According to AM05, lead substituting for bismuth in ZnBi (space group Pbca) (12.5% Pb-doped) has a density of states within about 0.4 eV of the Fermi level of 0.282 states/eV per atom.
At the r2SCAN level, silver substituting for platinum in IrPt (space group R-3m) (1 of 16 replaced) shows a density of states within about 0.4 eV of the Fermi level of 1.224 states/eV per atom.